r²SCAN+rVV10 run on hydroxylated wurtzite ZnO(10-10) (OH_t 3.0 nm⁻², OH_br 3.0 nm⁻², H2O 3.0 nm⁻²), C atom (in C9H21O3Ti; bonded to 3 H and C; one of 6 alike) of the adsorbed product of the step O-H* + Ti(OiPr)4 → O-Ti(OiPr)3* + iPrOH, at a coverage of 0.75/nm² (remark: the product may have lower forms) finished: bond length C-H = 1.09 Å, bond length C-C = 1.52 Å, height above the adsorbate-free surface's top heavy atom = 4.3 Å
r²SCAN+rVV10 run on beta-Si3N4 (0001) (clean surface), C atom (bonded to 2 H, C and Ga; one of 2 alike) of intact adsorbed GaEt3, at a coverage of 0.67/nm² (remark: the surface is metastable, as it has a lower form; partly dissociated, with a bond stretched by over 18%; at best metastable, as a reacted form is lower) finished: bond length C-H = 1.09 Å, bond length C-C = 1.52 Å, bond length C-Ga = 1.95 Å, height above the adsorbate-free surface's top heavy atom = 2.3 Å
r²SCAN+rVV10 run on amorphous Al2O3 with 7.2 F per nm², C atom (bonded to 3 H and Si; one of 3 alike) of intact adsorbed SiHMe3, coverage 0.90 per nm² (remark: one small patch, and a learned potential made the glass; the surface is metastable, as it has a lower form) finished: bond length C-H = 1.09 Å, bond length C-Si = 1.85 Å, height above the adsorbate-free surface's top heavy atom = 0.8 Å
r²SCAN+rVV10 run on α-cristobalite SiO2(101) surface with 4.9 single silanol groups per nm², C atom (in C9H17N2O3Zr; bonded to H, O and 2 C; one of 2 alike) of the adsorbed product of the step O-Zr(C5H5)(NMe2)2* + O3 → O-Zr(NMe2)2(C5H5O3)* (earlier: ZrCp(NMe2)3 binds at O-H and loses NMe2 as HNMe2), at a coverage of 0.61/nm² (remark: the product may have lower forms) finished: bond length C-H = 1.09 Å, bond length C-O = 1.47 Å, shortest bond length C-C = 1.49 Å, longest bond length C-C = 1.57 Å, height above the adsorbate-free surface's top heavy atom = 1.3 Å